{"formula": "MnPd2Sb", "sg": "Fm-3m, No. 225", "case": "using the MnNi2Sb cell parameters", "xc": "PET-OMat-S (machine-learned potential)", "remark": "without LO-TO splitting", "highest phonon wavenumber at q = 0 (without LO–TO splitting) [cm-1]": 251}